Computed values

Sr₂IrGe (space group Amm2) was studied in r2SCAN meta-GGA, where its width of hyperbolic range equals 0.43 eV and its mean interband ε2 from 800 to 2500 nm equals 16. Within r2SCAN meta-GGA, RuRh₅ (space group Cmmm) is found to have a width of hyperbolic range of 0.00 eV and a mean interband ε2 from 800 to 2500 nm of 91.